{"compound": "Si2GeO6", "space_group": "C222", "system": "-1% biaxial strain in the (001) plane", "method": "HSE06@PBE", "calculated smallest direct gap [eV]": 6.744}